DFT results

| Compound | Space group | System | Theory | Remark | Result |
|---|---|---|---|---|---|
| rhombohedral InSbNi₂O₆ | R3 | - | GGA-PBEsol | - | average volume per atom 10.9 Å³ per atom |
| anti-Ruddlesden-Popper Sr₄Sb₂O | - | - | HSE06@PBE | - | theoretical band gap 1.69 eV |
| monoclinic Pt₂Pb₇Sn | Cm | +0.5% equibiaxial strain in (001) | GGA-PBEsol | doubtful: the k-mesh, or the interpolation on it, may be too coarse | density of states within about 0.2 eV of the Fermi energy 0.535 states/eV per atom |
| C54 TiGe₂ | Fddd | - | PW91 | - | density of states within about 0.2 eV of the Fermi energy 0.357 states/eV per atom |